Simulation summary

1. 3C-SiC (F-43m), Rh on Si's site, 3C polytype, charge 0, spin 1/2, about C3v symmetry, nucleus: C with 3 Si at 1.86 Å and 1 Rh at 2.03 Å, 2.03 Å from the atom with the most spin: HSE isotropic ¹³C hyperfine coupling constant 29.2 MHz, dipolar ¹³C hyperfine coupling constant T (A∥ = a_iso + 2T) 18.0 MHz, spin density integrated over the atom's Voronoi cell 0.187 electrons, s-orbital spin population in the atom's PAW sphere 0.007 electrons, Np↑ − Np↓ in the atom's PAW sphere 0.095 electrons
2. C (Fd-3m), B on C's site next to B on C's site, charge -1, spin 1/2, about D3d symmetry, nucleus: C with 3 C at 1.53 to 1.54 Å and 1 B at 1.56 Å, 1.56 Å from the atom with the most spin, mean of 6 alike: DD-PBE0 on HSE06 geometries isotropic ¹³C hyperfine coupling constant 2.04 MHz, dipolar ¹³C hyperfine coupling constant T (A∥ = a_iso + 2T) 3.16 MHz, spin density integrated over the atom's Voronoi cell 0.019 electrons